Simulation summary

When rhombohedral CrF6Sr (No. 166) is calculated with GGA-PBEsol, the total magnetic moment per atom is 0.2 μ_B/atom. We ran r²SCAN on orthorhombic IrO4Ru (No. 65) (1/1 superlattice) and found that its electron-phonon coupling constant λ is 0.203 and its mean free path of electrons at 300 K is 12.32 nm.